With ωB97M-V//ωB97X-D3(BJ), we obtain for the YBr + O channel of gas-phase YOBr dissociation (remark: not checked against measurements) a bond dissociation energy at 0 K of 6.59 eV.
Calculations on the gas-phase dissociation SiMe3(iBu) → SiMe2(iBu) + CH3 with ωB97M-V//ωB97X-D3(BJ) (remark: not checked against measurements) yield a bond dissociation energy at 0 K of 4.00 eV.
With ωB97M-V//ωB97X-D3(BJ), we obtain for the SiFI + Cl channel of gas-phase SiFClI dissociation (remark: not checked against measurements) a bond dissociation energy at 0 K of 2.73 eV.
With r2SCAN-D4//ωB97X-D3(BJ), we obtain for the unimolecular gas-phase decomposition of Rh(CO)2(NO) to Rh(CO)(NO) + CO (remark: not checked against measurements) a bond dissociation energy at 0 K of 1.34 eV.